formula  symmetry  system  functional  WF [eV]
Sc3ZnAl3Ge2  P-62m  (10-10) surface, 17.6 Å film  LDA  3.60
PrMnSi(100)  P4/nmm, No. 129  film 3.9 angstroms in thickness  v2-sregTM  2.99
Mo2Si3Ge(010)  Amm2, No. 38  film 9.1 angstroms in thickness  r2SCAN  4.16
ScHfSn  -  (100) film, about 8 Å thick ({110} on the underlying tetragonal axes), with Zr for the outermost Sc  PBEsol  3.92
Zr2CoNi(100)  P2_1/m, No. 11  film 9.8 angstroms in thickness  r2SCAN  3.75
MgTi4InN2(11-20)  P-6m2, No. 187  film 6.1 angstroms in thickness  r2SCAN  3.33
Mg3Rh2Zn4(100)  C2/m, No. 12  film 12.5 angstroms in thickness  HSE06  3.74
Zr4CN3(11-20)  P-3m1, No. 164  film 8.0 angstroms in thickness  r2SCAN+D3(BJ)-ATM  3.62